DFT (r2SCAN) gives rhombohedral LuHfN2 (R-3m) a net magnetic moment μ of 0.0 μ_B/atom.
vdW-DF3-opt2 predicts that alpha-molybdenum ditelluride has a net magnetic moment μ of 0.0 μ_B/atom.